## B2Rh3Y (P6/mmm)
r²SCAN with the coupling to phonons results
r2SCAN Sommerfeld coefficient: 8.92 mJ/(mol K²)

## NaPd2H2 (I4/mmm)
r²SCAN with the coupling to phonons results
r2SCAN Sommerfeld coefficient: 3.68 mJ/(mol K²)

## Rh3In2Se2 (R-3m)
r²SCAN with the coupling to phonons results
r2SCAN Sommerfeld coefficient: 11.73 mJ/(mol K²)